| Formula | Symmetry | Case | Theory | Average volume per atom [Å^3/atom] |
|---|---|---|---|---|
| Co₂GaHf₂InIr₂ | P-4m2, no. 115 | biaxially strained by -1% in the (001) plane | DFT-PBEsol | 15.1 |